Computed values

| Compound | Symmetry | Functional | Remark | Result |
|---|---|---|---|---|
| Ti15Mo5N19 | P4/m | r2SCAN | - | E_f -1.56 eV atom⁻¹ |
| KNbTeO6(0001) surface | P312 | r2SCAN | may be polar | surface energy γ 0.84 J m⁻² |
| ordered Cu3Sb0.5As0.5 | I2_13 | r2SCAN | - | bulk modulus 98 GPa |
| NaSr2NiCl3 | P4/mmm | r2SCAN+rVV10 | - | density 3.09 g/cm^3; signed distance to the hull of all other phases (positive above) 337 meV atom⁻¹; atomisation energy per atom 3.52 eV atom⁻¹ |